Relaxed structures from a DFT study of an In vacancy near the interface of Al2O3 on cation-terminated In0.5Ga0.5As(001)

They can include metastable forms and reference structures, such as a clean host or a free molecule. Learned potentials proposed many of the starting structures, and made any amorphous part.

A periodic cell (Al58As48Ga28H2In27O98, charge -2, net moment 1 μB), relaxed in r2SCAN:
261
Lattice="11.849 0 0 0 11.7451 0 0.4268 0.5867 31.418" pbc="T T T"
Ga 9.082 3.18 0.107
In 6.526 5.693 0.056
In 0.503 0.122 0.156
O 7.895 10.638 0.168
Ga 2.679 3.339 0.302
In 11.408 6.689 0.336
In 6.134 0.101 0.501
Ga 2.926 9.191 0.912
Ga 8.989 9.327 0.919
As 4.377 4.801 1.534
As 7.659 1.86 1.664
As 10.28 4.732 1.673
As 7.542 7.517 1.784
As 1.685 1.722 1.892
As 1.516 7.567 1.942
As 10.558 10.833 1.942
As 4.423 10.664 2.06
In 5.943 3.322 3.085
Ga 3.072 6.106 3.236
Ga 9.082 0.495 3.307
In 11.806 3.162 3.251
Ga 8.921 6.116 3.263
In 6.023 9.015 3.349
Ga 3.003 0.39 3.48
In 0.104 9.282 3.503
As 7.705 10.562 4.637
As 4.517 1.837 4.729
As 1.705 4.603 4.652
As 7.552 4.662 4.692
As 10.32 7.613 4.716
As 4.335 7.623 4.75
As 10.466 1.666 4.91
As 1.676 10.744 5.034
In 6.089 0.254 6.128
Ga 8.995 3.18 6.1
In 0.136 6.133 6.117
Ga 3.009 3.134 6.215
In 5.994 6.148 6.181
Ga 9.065 9.169 6.231
Ga 3.05 9.13 6.271
As 1.574 1.448 7.339
As 10.551 10.772 7.369
As 7.646 1.735 7.635
As 4.394 4.656 7.627
As 10.362 4.652 7.586
As 7.64 7.621 7.607
As 1.672 7.615 7.665
As 4.5 10.555 7.663
In 0.13 3.035 8.906
Ga 9.075 0.176 8.969
Ga 3.024 0.317 8.984
Ga 9.02 6.139 9.043
In 11.834 9.175 8.971
In 6.024 3.193 9.07
Ga 3.04 6.116 9.075
In 6.051 9.047 9.115
As 4.411 1.727 10.528
As 10.361 1.693 10.513
As 1.646 4.611 10.467
As 7.643 4.686 10.526
As 10.371 7.604 10.528
As 1.679 10.54 10.482
As 7.667 10.533 10.538
As 4.424 7.556 10.557
Ga 3.038 3.214 11.94
Ga 3.002 9.044 11.917
In 11.959 0.24 11.999
In 6.068 0.288 11.961
Ga 9.022 3.208 11.95
In 6.062 6.13 12.039
In 11.955 6.106 11.987
Ga 8.983 9.028 11.988
As 4.407 10.5 13.322
As 1.668 1.805 13.451
As 7.647 1.799 13.45
As 4.418 4.642 13.457
As 10.374 4.639 13.509
As 1.672 7.615 13.498
As 10.335 10.481 13.467
As 7.667 7.579 13.557
Ga 3.085 12.009 14.713
Ga 9.004 0.282 14.85
Ga 3.063 6.116 14.894
In 5.995 9.133 14.858
In 5.983 3.18 14.962
Ga 9.029 6.057 15.029
In 11.822 8.975 15.013
In 11.946 3.209 15.057
As 1.616 10.695 16.184
As 4.5 1.474 16.316
As 7.469 10.762 16.283
As 4.503 7.564 16.36
As 10.373 1.585 16.471
As 7.647 4.535 16.506
As 1.777 4.708 16.464
As 10.388 7.438 16.659
Ga 2.906 9.057 17.391
Ga 8.765 9.114 17.476
Ga 3.078 2.919 17.611
In 6.424 6.445 17.771
In 0.433 0.495 17.986
Ga 8.884 2.826 17.976
In 6.094 0.404 18.247
O 1.542 8.002 18.154
In 0.494 6.191 18.268
O 7.393 8.162 18.384
O 1.633 2.13 18.583
O 7.858 1.506 18.918
O 4.343 3.343 18.941
H 9.654 3.696 19.008
O 2.83 10.031 19.082
O 8.764 10.171 19.11
O 3.387 6.036 19.51
O 4.357 0.713 19.603
Al 1.375 8.994 19.58
Al 7.238 9.304 19.743
O 5.741 10.25 19.672
O 0.74 4.639 19.757
Al 4.597 4.852 19.777
O 6.089 5.843 19.784
O 11.529 9.356 19.838
O 11.678 11.783 19.933
Al 1.174 2.971 20.063
Al 10.211 10.654 20.11
Al 4.06 10.798 20.135
O 11.812 6.98 20.474
Al 4.399 2.262 20.568
Al 8.037 1.495 20.734
O 11.497 2.517 20.835
O 6.3 2.228 20.894
O 2.29 8.337 20.949
Al 3.122 6.829 20.992
O 9.602 0.508 21.102
O 2.621 2.947 21.087
Al 0.482 5.531 21.24
O 7.225 8.224 21.19
Al 6.224 6.729 21.35
Al 11.036 8.359 21.337
O 4.777 4.045 21.372
O 9.619 9.558 21.404
O 8.597 3.114 21.5
Al 11.461 0.846 21.604
O 3.217 10.641 21.797
Al 6.736 3.71 21.905
O 7.375 11.95 21.917
Al 10.325 3.3 21.955
O 2.148 5.677 21.988
O 4.577 6.949 21.98
O 4.332 1.223 22.176
O 10.985 4.929 22.233
O 1.274 0.944 22.389
Al 3.096 4.096 22.436
O 6.954 5.461 22.358
O 9.924 7.411 22.475
Al 8.523 8.572 22.491
O 0.365 9.066 22.528
Al 2.183 9.269 22.467
Al 6.014 1.108 22.608
Al 9.015 11.512 22.796
Al 2.9 12.13 22.822
O 10.9 11.456 23.005
O 11.035 2.362 23.282
O 6.553 2.715 23.354
Al 10.303 6.046 23.494
O 1.633 3.763 23.612
O 2.907 8.121 23.633
O 4.185 4.771 23.699
O 8.582 9.984 23.662
Al 1.054 2.078 23.796
Al 3.829 6.579 23.806
O 7.634 7.71 23.833
Al 11.832 10.244 23.818
O 8.879 1.174 23.949
Al 7.288 6.012 24.049
O 1.817 10.351 24.069
O 8.97 5.197 24.247
O 6.206 0.477 24.375
O 2.822 1.304 24.364
O 11.771 6.374 24.454
Al 7.371 1.791 24.589
Al 1.203 5.121 24.737
O 5.307 6.843 24.724
Al 10.33 1.713 24.93
Al 2.423 8.996 25.1
Al 8.199 8.966 25.096
O 12.112 1.46 25.243
O 2.646 5.965 25.246
O 11.042 9.583 25.241
Al 5.054 4.665 25.253
O 6.812 4.81 25.253
O 6.376 9.571 25.386
O 9.496 7.591 25.567
Al 8.552 4.171 25.734
Al 11.42 7.789 25.722
O 10.263 3.393 25.818
Al 3.716 1.479 25.896
Al 5.418 8.186 25.892
Al 6.109 11.253 25.866
O 7.864 2.541 26.041
O 4.643 3.046 25.974
O 1.262 8.338 26.218
O 3.747 8.769 26.219
O 9.766 0.529 26.299
O 1.058 4.318 26.319
O 4.597 11.82 26.537
O 8.606 9.734 26.689
Al 10.304 10.535 26.708
Al 0.766 1.065 26.852
O 4.537 5.388 26.901
Al 2.633 5.127 27.034
O 2.418 1.508 27.134
Al 11.447 3.687 27.125
O 11.155 6.594 27.081
Al 9.389 6.69 27.08
O 6.58 7.502 27.085
O 12.124 11.19 27.076
O 6.975 12.077 27.22
O 8.71 5.094 27.265
Al 8.474 1.329 27.404
Al 2.62 8.116 27.612
Al 4.865 3.686 27.754
O 11.567 2.077 27.883
O 1.927 6.477 27.988
Al 7.631 8.888 28.041
Al 5.6 6.372 28.143
O 3.118 3.831 28.217
O 10.832 9.48 28.215
O 4.175 7.583 28.427
O 6.035 9.745 28.423
Al 5.443 12.112 28.382
O 4.929 2.105 28.47
O 8.673 2.724 28.525
O 6.243 4.664 28.496
Al 12.12 6.238 28.492
O 8.868 7.516 28.48
Al 0.395 10.413 28.628
Al 7.982 4.284 28.746
O 11.775 4.518 28.71
O 1.989 9.537 28.702
Al 3.098 1.967 28.783
O 9.282 12.126 28.869
O 3.73 11.912 29.156
Al 10.686 1.363 29.29
Al 5.202 8.599 29.447
Al 9.99 8.523 29.483
O 8.44 9.572 29.503
O 6.211 7.163 29.748
O 11.449 7.237 29.71
Al 3.041 10.491 29.799
Al 8.115 11.226 29.835
O 11.823 11.748 29.754
O 1.719 2.136 29.918
O 6.536 12.044 29.856
Al 0.659 3.555 30.06
O 8.327 4.819 30.441
O 10.905 2.692 30.566
O 4.194 9.396 30.614
H 4.112 3.242 30.727
O 1.525 4.675 31.073
O 10.439 8.873 31.194
O 2.159 10.791 31.278

A periodic cell (Al58As48Ga28H2In27O98, charge -1), relaxed in r2SCAN:
261
Lattice="11.849 0 0 0 11.7451 0 0.4268 0.5867 31.418" pbc="T T T"
In 6.567 5.737 0.022
Ga 9.122 3.241 0.059
In 0.498 0.116 0.182
O 7.936 10.672 0.232
Ga 2.726 3.371 0.264
In 11.505 6.804 0.368
In 6.061 0.055 0.5
Ga 2.819 9.122 0.931
Ga 9.016 9.342 0.997
As 7.532 1.952 1.479
As 4.374 4.896 1.477
As 10.281 4.804 1.633
As 7.539 7.529 1.796
As 1.716 1.751 1.864
As 4.334 10.644 2.062
As 10.589 10.858 2.132
As 1.339 7.755 2.166
Ga 8.873 0.585 3.018
In 5.976 3.459 2.98
In 11.844 3.253 3.121
Ga 2.971 6.201 3.088
Ga 8.988 6.204 3.284
In 5.973 9.018 3.314
Ga 3.096 0.537 3.454
As 10.446 7.819 4.521
As 10.246 1.805 4.638
As 4.668 1.925 4.649
As 1.71 4.64 4.592
As 7.686 10.556 4.564
As 7.571 4.718 4.653
As 4.25 7.662 4.713
In 11.221 10.998 4.79
As 1.9 11.246 5.427
Ga 3.104 3.18 6.043
In 0.085 6.223 5.95
In 6.112 0.235 6.065
Ga 8.926 3.223 6.11
In 5.898 6.126 6.097
Ga 8.918 8.898 6.107
Ga 3.086 9.153 6.337
As 1.839 1.346 7.225
As 10.315 10.498 7.379
As 10.407 4.652 7.485
As 7.626 1.725 7.599
As 4.376 4.614 7.6
As 7.571 7.468 7.601
As 1.67 7.573 7.599
As 4.63 10.492 7.675
In 11.91 2.941 8.794
Ga 9.011 0.177 8.933
In 11.876 9.089 8.943
Ga 3.16 0.18 9.008
Ga 3.02 6.073 9.032
Ga 9.036 6.055 9.013
In 6.017 3.175 9.052
In 6.097 8.94 9.148
As 1.635 4.499 10.369
As 1.686 10.495 10.448
As 10.371 1.611 10.467
As 4.43 1.688 10.514
As 7.652 4.637 10.51
As 4.408 7.486 10.542
As 10.371 7.553 10.487
As 7.692 10.481 10.521
Ga 3.028 3.162 11.918
Ga 9.026 3.156 11.928
In 11.954 6.022 11.929
Ga 2.999 8.984 11.904
In 6.079 0.229 11.954
In 6.066 6.08 12.035
Ga 9.009 8.98 11.98
In 11.978 11.932 11.992
As 4.404 10.451 13.302
As 7.657 1.748 13.43
As 1.669 1.765 13.438
As 4.415 4.587 13.432
As 10.378 4.586 13.482
As 1.662 7.544 13.456
As 7.671 7.542 13.534
As 10.354 10.432 13.452
Ga 3.094 11.97 14.707
Ga 9.016 11.978 14.841
Ga 3.066 6.069 14.88
In 6.001 9.097 14.852
In 5.987 3.134 14.955
Ga 9.035 6.019 15.014
In 11.838 8.92 15.006
In 11.949 3.174 15.057
As 1.624 10.656 16.171
As 4.503 1.435 16.315
As 4.505 7.524 16.345
As 7.471 10.732 16.271
As 10.377 1.543 16.458
As 7.65 4.504 16.489
As 1.779 4.677 16.459
As 10.393 7.398 16.649
Ga 2.918 9.026 17.391
Ga 8.771 9.086 17.47
Ga 3.084 2.89 17.617
In 6.431 6.416 17.773
In 0.444 0.466 17.986
Ga 8.887 2.785 17.97
O 1.542 7.986 18.146
In 6.098 0.374 18.266
In 0.514 6.167 18.285
O 7.395 8.139 18.375
O 1.632 2.108 18.581
O 7.86 1.479 18.918
O 4.345 3.328 18.936
H 9.665 3.664 18.985
O 2.844 10.007 19.072
O 8.773 10.148 19.094
O 3.38 6.021 19.507
O 4.359 0.699 19.603
Al 1.381 8.976 19.578
Al 7.249 9.282 19.741
O 5.755 10.244 19.658
O 0.74 4.616 19.758
Al 4.59 4.836 19.781
O 6.085 5.827 19.779
O 11.537 9.344 19.836
O 11.677 11.772 19.925
Al 1.176 2.948 20.07
Al 10.212 10.638 20.11
Al 4.064 10.783 20.137
O 11.815 6.961 20.465
Al 4.404 2.246 20.579
Al 8.039 1.482 20.743
O 11.497 2.502 20.843
O 6.305 2.221 20.893
O 2.29 8.322 20.948
Al 3.121 6.813 20.995
O 9.602 0.489 21.102
O 2.625 2.932 21.089
Al 0.482 5.513 21.243
O 7.227 8.208 21.187
Al 6.224 6.715 21.349
Al 11.039 8.343 21.337
O 4.774 4.032 21.374
O 9.617 9.532 21.39
O 8.603 3.101 21.501
Al 11.464 0.831 21.609
O 3.216 10.628 21.79
Al 6.744 3.7 21.91
O 7.377 11.945 21.93
Al 10.329 3.288 21.968
O 2.146 5.66 21.986
O 4.578 6.935 21.977
O 4.337 1.203 22.181
O 10.989 4.918 22.24
O 1.277 0.934 22.395
Al 3.096 4.085 22.444
O 6.956 5.451 22.359
O 9.933 7.399 22.478
Al 8.529 8.56 22.496
O 0.365 9.053 22.531
Al 2.183 9.256 22.467
Al 6.016 1.097 22.629
Al 9.018 11.511 22.811
Al 2.9 12.111 22.833
O 10.902 11.442 23.001
O 11.038 2.353 23.296
O 6.558 2.707 23.359
Al 10.308 6.037 23.504
O 1.637 3.754 23.622
O 2.911 8.112 23.632
O 4.189 4.763 23.705
O 8.596 9.976 23.663
Al 1.057 2.068 23.806
Al 3.834 6.571 23.817
O 7.642 7.706 23.839
Al 11.834 10.235 23.823
O 8.884 1.169 23.967
Al 7.282 6.011 24.054
O 1.824 10.346 24.062
O 8.968 5.195 24.249
O 6.212 0.478 24.391
O 2.827 1.292 24.373
O 11.771 6.366 24.471
Al 7.377 1.793 24.605
Al 1.21 5.115 24.749
O 5.318 6.844 24.722
Al 10.334 1.717 24.951
Al 2.431 8.991 25.099
Al 8.208 8.966 25.107
O 12.116 1.454 25.257
Al 5.054 4.651 25.262
O 6.811 4.805 25.258
O 2.652 5.964 25.253
O 11.052 9.592 25.259
O 6.387 9.574 25.389
O 9.502 7.597 25.578
Al 8.558 4.179 25.738
Al 11.425 7.79 25.734
O 10.271 3.401 25.83
Al 3.721 1.468 25.907
Al 5.427 8.19 25.89
Al 6.118 11.251 25.88
O 4.648 3.036 25.987
O 7.872 2.547 26.056
O 1.27 8.339 26.22
O 3.754 8.768 26.22
O 9.771 0.537 26.324
O 1.066 4.318 26.334
O 4.603 11.811 26.552
O 8.61 9.738 26.706
Al 10.31 10.541 26.731
Al 0.77 1.073 26.87
O 4.538 5.384 26.908
Al 11.451 3.703 27.141
Al 2.634 5.13 27.054
O 11.157 6.617 27.111
Al 9.39 6.712 27.101
O 6.583 7.512 27.091
O 12.12 11.205 27.116
O 2.427 1.502 27.15
O 6.981 12.081 27.233
O 8.714 5.111 27.265
Al 8.477 1.335 27.421
Al 2.618 8.123 27.616
Al 4.872 3.679 27.767
O 11.58 2.094 27.904
O 1.924 6.484 28.003
Al 5.6 6.379 28.14
Al 7.626 8.903 28.064
O 3.126 3.828 28.237
O 10.824 9.5 28.252
O 4.171 7.585 28.432
O 6.017 9.759 28.429
Al 5.453 12.089 28.393
O 4.943 2.094 28.484
O 8.7 2.74 28.54
O 6.247 4.669 28.504
Al 12.118 6.263 28.527
O 8.871 7.534 28.506
Al 7.99 4.3 28.736
O 11.783 4.537 28.726
O 1.986 9.543 28.713
Al 0.389 10.429 28.67
Al 3.112 1.955 28.797
O 9.28 12.142 28.897
O 3.744 11.906 29.18
Al 10.678 1.392 29.303
Al 9.989 8.545 29.522
Al 5.187 8.608 29.454
O 8.425 9.579 29.544
O 6.218 7.186 29.736
O 11.449 7.262 29.756
Al 3.043 10.488 29.814
O 11.797 11.769 29.801
O 1.737 2.129 29.939
Al 8.148 11.237 29.891
O 6.548 12.014 29.878
Al 0.689 3.56 30.053
O 8.356 4.875 30.412
O 10.922 2.72 30.578
O 4.179 9.385 30.643
H 4.164 3.226 30.734
O 1.559 4.676 31.066
O 10.464 8.948 31.227
O 2.125 10.78 31.27

A periodic cell (Al58As48Ga28H2In27O98, charge -1), relaxed in r2SCAN:
261
Lattice="11.849 0 0 0 11.7451 0 0.4268 0.5867 31.418" pbc="T T T"
In 6.541 5.709 0.043
In 0.526 0.145 0.14
Ga 9.095 3.193 0.088
O 7.893 10.656 0.189
Ga 2.689 3.362 0.297
In 11.412 6.75 0.362
In 6.121 0.117 0.506
Ga 2.917 9.207 0.923
Ga 8.983 9.345 0.936
As 4.364 4.857 1.526
As 7.66 1.883 1.644
As 10.284 4.758 1.661
As 7.536 7.533 1.791
As 1.693 1.743 1.894
As 10.562 10.876 1.943
As 1.478 7.67 2.049
As 4.406 10.681 2.085
In 5.971 3.385 3.03
In 11.789 3.176 3.223
Ga 3.057 6.15 3.236
Ga 9.063 0.52 3.29
Ga 8.934 6.141 3.252
In 6.015 9.025 3.354
Ga 3.036 0.465 3.489
In 0.062 9.438 3.635
As 1.707 4.598 4.623
As 7.721 10.55 4.629
As 4.613 1.86 4.686
As 7.55 4.697 4.679
As 10.338 7.628 4.735
As 4.299 7.67 4.765
As 10.454 1.68 4.888
As 1.719 10.985 5.246
In 6.122 0.242 6.121
Ga 3.062 3.113 6.108
Ga 8.971 3.179 6.069
In 0.163 6.129 6.104
In 5.952 6.143 6.171
Ga 9.041 9.131 6.24
Ga 3.061 9.165 6.337
As 1.676 1.304 7.212
As 10.522 10.719 7.383
As 10.366 4.63 7.536
As 7.662 1.72 7.63
As 4.377 4.605 7.611
As 7.64 7.557 7.607
As 1.674 7.606 7.669
As 4.595 10.5 7.683
In 11.883 2.933 8.843
Ga 3.077 0.19 8.977
Ga 9.023 6.083 9.048
In 11.807 9.125 8.983
Ga 9.048 11.869 8.972
In 6.021 3.155 9.059
Ga 3.023 6.066 9.058
In 6.082 8.956 9.156
As 1.626 4.503 10.39
As 10.349 1.61 10.514
As 4.397 1.679 10.495
As 7.639 4.638 10.52
As 10.364 7.545 10.531
As 1.675 10.482 10.471
As 4.413 7.485 10.556
As 7.667 10.48 10.553
Ga 3.022 3.156 11.921
Ga 9.016 3.166 11.95
Ga 2.997 8.986 11.915
In 6.048 0.235 11.955
In 11.95 6.019 11.958
In 6.061 6.078 12.05
Ga 8.987 8.979 12.003
In 11.974 11.93 12.01
As 4.394 10.45 13.319
As 7.638 1.749 13.434
As 1.665 1.764 13.45
As 4.407 4.582 13.439
As 10.369 4.585 13.505
As 1.661 7.545 13.47
As 10.342 10.431 13.467
As 7.662 7.536 13.557
Ga 3.084 11.966 14.716
Ga 9.002 11.981 14.844
Ga 3.06 6.066 14.886
In 5.992 9.096 14.863
In 5.977 3.133 14.961
Ga 9.027 6.016 15.031
In 11.828 8.918 15.012
In 11.943 3.167 15.066
As 1.613 10.653 16.178
As 4.496 1.431 16.32
As 7.464 10.73 16.279
As 4.497 7.521 16.352
As 10.367 1.54 16.465
As 7.64 4.499 16.498
As 1.773 4.672 16.463
As 10.386 7.396 16.659
Ga 2.91 9.023 17.393
Ga 8.765 9.085 17.474
Ga 3.077 2.886 17.617
In 6.424 6.415 17.773
In 0.434 0.462 17.989
Ga 8.88 2.786 17.973
O 1.537 7.979 18.15
In 6.091 0.373 18.262
In 0.502 6.163 18.279
O 7.388 8.136 18.378
O 1.626 2.103 18.583
O 7.853 1.476 18.92
O 4.339 3.322 18.939
H 9.658 3.662 18.992
O 2.833 10.005 19.075
O 8.764 10.146 19.101
O 3.38 6.018 19.507
O 4.351 0.694 19.604
Al 1.372 8.972 19.578
Al 7.239 9.28 19.74
O 5.744 10.237 19.662
O 0.738 4.616 19.758
Al 4.589 4.832 19.778
O 6.082 5.823 19.782
O 11.527 9.339 19.834
O 11.672 11.766 19.931
Al 1.171 2.947 20.067
Al 10.206 10.635 20.111
Al 4.056 10.779 20.136
O 11.811 6.96 20.47
Al 4.397 2.242 20.575
Al 8.032 1.478 20.741
O 11.492 2.5 20.838
O 6.297 2.213 20.894
O 2.286 8.32 20.949
Al 3.119 6.812 20.991
O 9.596 0.488 21.103
O 2.619 2.93 21.09
Al 0.482 5.512 21.241
O 7.222 8.206 21.188
Al 6.22 6.712 21.349
Al 11.033 8.341 21.336
O 4.771 4.029 21.373
O 9.614 9.534 21.398
O 8.595 3.098 21.498
Al 11.457 0.83 21.607
O 3.211 10.626 21.793
Al 6.735 3.696 21.905
O 7.371 11.939 21.928
Al 10.322 3.286 21.958
O 2.146 5.661 21.987
O 4.574 6.935 21.978
O 4.33 1.203 22.181
O 10.985 4.915 22.235
O 1.27 0.931 22.393
Al 3.094 4.082 22.44
O 6.954 5.447 22.357
O 9.923 7.396 22.478
Al 8.521 8.558 22.493
O 0.361 9.052 22.529
Al 2.178 9.254 22.465
Al 6.01 1.095 22.622
Al 9.011 11.505 22.806
Al 2.895 12.111 22.829
O 10.895 11.443 23.005
O 11.03 2.352 23.288
O 6.551 2.705 23.356
Al 10.306 6.032 23.496
O 1.631 3.753 23.618
O 2.904 8.111 23.634
O 4.183 4.763 23.701
O 8.584 9.972 23.662
Al 1.051 2.068 23.798
Al 3.826 6.569 23.805
O 7.63 7.7 23.837
Al 11.829 10.233 23.818
O 8.877 1.166 23.961
Al 7.294 6 24.047
O 1.816 10.343 24.064
O 8.97 5.187 24.248
O 6.204 0.475 24.39
O 2.821 1.293 24.37
O 11.768 6.365 24.464
Al 7.37 1.789 24.598
Al 1.203 5.111 24.743
O 5.299 6.832 24.731
Al 10.328 1.712 24.939
Al 2.423 8.99 25.099
Al 8.198 8.96 25.101
O 12.11 1.459 25.25
O 11.042 9.581 25.248
Al 5.051 4.673 25.259
O 6.811 4.808 25.258
O 2.646 5.957 25.252
O 6.376 9.569 25.392
O 9.492 7.59 25.574
Al 8.551 4.171 25.74
Al 11.418 7.785 25.726
O 10.261 3.393 25.828
Al 3.717 1.479 25.898
Al 5.417 8.182 25.89
Al 6.111 11.25 25.88
O 4.639 3.05 25.983
O 7.862 2.54 26.052
O 1.262 8.336 26.221
O 3.746 8.766 26.222
O 9.767 0.532 26.314
O 1.056 4.318 26.33
O 4.6 11.824 26.553
O 8.604 9.733 26.696
Al 10.303 10.535 26.712
Al 0.766 1.069 26.857
O 4.534 5.391 26.913
Al 2.629 5.129 27.042
O 2.419 1.508 27.141
Al 11.444 3.694 27.134
O 11.151 6.608 27.099
Al 9.385 6.697 27.091
O 6.574 7.509 27.095
O 12.123 11.195 27.084
O 6.977 12.075 27.238
O 8.709 5.099 27.27
Al 8.473 1.333 27.413
Al 2.618 8.118 27.614
Al 4.863 3.689 27.76
O 11.575 2.086 27.896
O 1.925 6.48 27.998
Al 5.594 6.377 28.148
Al 7.624 8.896 28.05
O 3.115 3.832 28.229
O 10.826 9.492 28.229
O 4.169 7.59 28.44
O 6.029 9.756 28.439
Al 5.44 12.113 28.389
O 4.929 2.109 28.484
O 8.682 2.731 28.538
O 6.241 4.67 28.507
Al 12.119 6.254 28.509
O 8.865 7.523 28.494
Al 0.393 10.422 28.635
Al 7.981 4.29 28.744
O 11.772 4.532 28.721
O 1.986 9.54 28.71
Al 3.1 1.969 28.783
O 9.278 12.134 28.889
O 3.728 11.915 29.17
Al 10.682 1.374 29.294
Al 9.985 8.537 29.492
Al 5.196 8.606 29.457
O 8.432 9.579 29.52
O 11.459 7.258 29.736
O 6.209 7.173 29.753
Al 3.04 10.49 29.803
Al 8.111 11.233 29.85
O 11.823 11.761 29.765
O 1.732 2.147 29.935
O 6.528 12.046 29.876
Al 0.668 3.569 30.058
O 8.331 4.833 30.44
O 10.915 2.703 30.575
O 4.187 9.395 30.636
H 4.141 3.264 30.748
O 1.529 4.684 31.083
O 10.432 8.899 31.208
O 2.154 10.795 31.283
